DFT results

Compound  Symmetry  System  Method  Remark  Direct multiphonon capture cross-section at 300 K (hole capture at charge -1) [cm²]
4H-SiC  P63mc  Y on Si's site, on the quasi-cubic site of Si, net spin 1 μB at charge 0 and 0 μB at charge -1  DD-r2SCAN + one-dimensional multiphonon theory with HSE06 coupling  from an extrapolated curve; other routes probably dominate; such values missed their lab check badly, and real capture can be far faster  2.2e-15